Computed values

- α-cristobalite SiO2(101) with 4.9 single silanols per nm², surface O atom (bonded to Si, and to Hf of the adsorbate; 0.3 Å below the adsorbate-free surface's top heavy atom) beside the adsorbed product of the step O-Hf(NEtMe)3* + H2 → O-HfH(NEtMe)2* + HNEtMe (earlier: Hf(NEtMe)4 binds at O-H and loses NEtMe as HNEtMe), coverage 0.61 per nm²: HSE06 ΔSCF on r2SCAN+rVV10 geometries (remark: its lab check passed, but had no case like this; the product may have lower forms) BE(O 1s) relative to E_vac of the surface prior to adsorption (single-line experimental calibration) 536.47 eV, O 1s core-level shift with respect to the substrate line -1.48 eV